Calculated properties

We ran PBEsol on HSE06 geometries on the mean line of the regular Ge atoms inside the Si0.75Ge0.25 in a stack of nitrided SiO2 on Si0.75Ge0.25(110) strained to Si (remark: one small model of the interface) and found that its site-to-site standard deviation of the initial-state Ge 2p binding energy shift is 0.04 eV.